Computed values

ZrSbSe₄ [C2/m, #12]
functional: r2SCAN+rVV10
R at λ = 450 nm: 30 %
R at λ = 550 nm: 29 %
R at λ = 633 nm: 36 %
R at λ = 650 nm: 37 %

LaY₂ScBi₄ [P2/m, #10]
functional: r2SCAN+rVV10
R at λ = 450 nm: 43 %
R at λ = 550 nm: 42 %
R at λ = 633 nm: 43 %
R at λ = 650 nm: 43 %